Computed values

1. CuAlBPN4 (110) in I-4, No. 82: r2SCAN (remark: may be polar) surface formation energy 2.22 J/m²
2. Ni5Cu10BN in P3m1: r2SCAN (remark: the magnetic order is undecided) magnetic moment per atom 0.13 μB per atom